Task: estimate the r2SCAN+rVV10 result for rhombohedral Mn2Tl15S3 (R-3m).
Answer: volume 27 Å³/atom

Task: estimate the r2SCAN+U result for rhombohedral Ca2MnWO6 (R3).
Answer: net moment 0.0 μB/atom